We ran WC on Zr5Cr [Cmmm] and found that its net spin moment is 0.30 μ_B/atom.